HSE gives MgHgZn2Te3Se (space group P1, #1) an average nearest-neighbor distance around Se (CN = 4) of 2.578 Å.
r²SCAN gives AgCo4MnTe5Se3 (space group Cm, #8) an average nearest-neighbor distance around Se (CN = 4) of 2.450 Å and an average nearest-neighbor distance around Te (CN = 4) of 2.590 Å.
r²SCAN gives Cd4FeOTe2Se2 (space group C2, #5) an average nearest-neighbor distance around Se (CN = 4) of 2.628 Å and an average nearest-neighbor distance around Te (CN = 4) of 2.775 Å.
r²SCAN predicts that MgAgInSe3 (space group Cm, #8) has an average nearest-neighbor distance around Se (CN = 4) of 2.613 Å.
GGA-PBEsol gives Ag4Hg2Sn2SeS3Te4 (space group Cm) an average nearest-neighbor distance around Se (CN = 4) of 2.639 Å and an average nearest-neighbor distance around S (CN = 4) of 2.528 Å.
HSE gives MgCu2SiS2TeSe (space group Cm, #8) an average nearest-neighbor distance around Se (CN = 4) of 2.446 Å and an average nearest-neighbor distance around Te (CN = 4) of 2.600 Å.
HSE gives Ag4Ga4Se7S (space group P1, #1) an average nearest-neighbor distance around Se (CN = 4) of 2.546 Å.
r²SCAN gives Ag3Hg2In3Te2Se6 (space group P1, #1) an average nearest-neighbor distance around Se (CN = 4) of 2.657 Å.
GGA-PBEsol gives Cu8TeSe3S4 (space group P1, #1) an average nearest-neighbor distance around Se (CN = 4) of 2.385 Å.